Simulation summary

glassy 60SiO2–31CaO–9ZnO (mol%) was studied in r2SCAN+rVV10 (remark: a learned potential made the glass), where its ρ equals 2.815 g cm⁻³, its Young's modulus equals 69.7 GPa, its avg. CN of cations equals 4.63, its bond length averaged over all bonds equals 1.952 Å and its formation energy equals -3.01 eV atom⁻¹.

glassy 58.2SiO2–24.1B2O3–17.7Li2O (mol%) was studied in r2SCAN+rVV10 (remark: a learned potential made the glass), where its ρ equals 2.175 g cm⁻³, its Young's modulus equals 54.2 GPa, its avg. CN of cations equals 3.69, its bond length averaged over all bonds equals 1.651 Å and its formation energy equals -2.72 eV atom⁻¹.

amorphous La50Hf28Pb22 oxide was studied in r2SCAN+rVV10 (remark: a learned potential made the glass), where its ρ equals 7.499 g cm⁻³, its Young's modulus equals 78.0 GPa, its avg. CN of cations equals 5.85, its bond length averaged over all bonds equals 2.340 Å and its formation energy equals -3.27 eV atom⁻¹.

Within r2SCAN+rVV10, amorphous Si46Al30Y24 oxynitride with 30% N (remark: a learned potential made the glass) is found to have a ρ of 3.532 g cm⁻³, a Young's modulus of 136 GPa, an avg. CN of cations of 4.68, a bond length averaged over all bonds of 1.944 Å and a formation energy of -2.65 eV atom⁻¹.

Within a learned potential, amorphous Si35Mg29Ta24Al12 oxynitride with 40% N is found to have a ρ of 4.554 g cm⁻³, a number density of atoms of 78.92 atoms/nm³ and a cation coordination number (average) of 4.563.

melt-quenched amorphous Fe70B20Ta10 was studied in r2SCAN (remark: a learned potential made the glass), where its ρ equals 8.854 g cm⁻³, its mean coordination equals 12.2, its bond length averaged over all bonds equals 2.516 Å and its formation energy equals 0.0212 eV atom⁻¹.

glassy Sb44Ge16Si10S30 was studied in r2SCAN+rVV10 (remark: a learned potential made the glass), where its ρ equals 4.488 g cm⁻³, its Young's modulus equals 29.1 GPa, its mean coordination equals 3.01, its bond length averaged over all bonds equals 2.562 Å and its formation energy equals -0.145 eV atom⁻¹.

Within r2SCAN+rVV10, glassy 51TiO2–49PbO (mol%) (remark: a learned potential made the glass) is found to have a ρ of 6.557 g cm⁻³, a Young's modulus of 57.6 GPa, an avg. CN of cations of 5.34, a bond length averaged over all bonds of 2.197 Å and a formation energy of -2.52 eV atom⁻¹.

glassy 75.8HfO2–24.2La2O3 (mol%) was studied in r2SCAN+rVV10 (remark: a learned potential made the glass), where its ρ equals 8.050 g cm⁻³, its Young's modulus equals 108 GPa, its avg. CN of cations equals 6.48, its bond length averaged over all bonds equals 2.264 Å and its formation energy equals -3.75 eV atom⁻¹.

melt-quenched amorphous Fe51Ni29Ta20 was studied in r2SCAN (remark: a learned potential made the glass), where its ρ equals 10.64 g cm⁻³, its mean coordination equals 12.4, its bond length averaged over all bonds equals 2.630 Å and its formation energy equals 0.0581 eV atom⁻¹.

amorphous Ta52Nb28Ba20 oxide was studied in r2SCAN+rVV10 (remark: a learned potential made the glass), where its ρ equals 6.317 g cm⁻³, its Young's modulus equals 68.3 GPa, its avg. CN of cations equals 6.22, its bond length averaged over all bonds equals 2.208 Å and its formation energy equals -3.08 eV atom⁻¹.

Within a learned potential, amorphous As40Ga10Se50 is found to have a ρ of 4.427 g cm⁻³, a number density of atoms of 34.88 atoms/nm³ and a mean coordination number ⟨r⟩ of 2.666.

Within a learned potential, amorphous Si64La36 oxynitride with 20% N is found to have a ρ of 4.125 g cm⁻³, a number density of atoms of 70.31 atoms/nm³ and a cation coordination number (average) of 5.142.

glassy Ge7S50Te43 was studied in r2SCAN+rVV10 (remark: a learned potential made the glass), where its ρ equals 4.171 g cm⁻³, its Young's modulus equals 19.2 GPa, its mean coordination equals 2.24, its bond length averaged over all bonds equals 2.449 Å and its formation energy equals 0.0526 eV atom⁻¹.

amorphous Fe86B14 was studied in r2SCAN (remark: a learned potential made the glass), where its ρ equals 7.448 g cm⁻³, its mean coordination equals 12.4, its bond length averaged over all bonds equals 2.507 Å and its formation energy equals 0.0691 eV atom⁻¹.

Within r2SCAN, amorphous Fe69P16Co15 (remark: a learned potential made the glass) is found to have a ρ of 7.373 g cm⁻³, a mean coordination of 12.4, a bond length averaged over all bonds of 2.562 Å and a formation energy of -0.0812 eV atom⁻¹.